Computed values

[r2SCAN+U] Al2VO(BO3)2 [No. 155]: slope of E_g versus pressure = -24.7 meV/GPa, calculated band gap volume deformation potential = 2.94 eV, calculated logarithmic volume derivative of the minimum direct bandgap = 2.93 eV, logarithmic derivative of the magnetic moment with respect to volume = 0.06, modulus of hydrostatic compression = 119 GPa
[r2SCAN+rVV10] Ag2CdSnSe2S2 [No. 42]: slope of E_g versus pressure = 20.5 meV/GPa, calculated band gap volume deformation potential = -1.17 eV, calculated logarithmic volume derivative of the minimum direct bandgap = -1.17 eV, modulus of hydrostatic compression = 56.8 GPa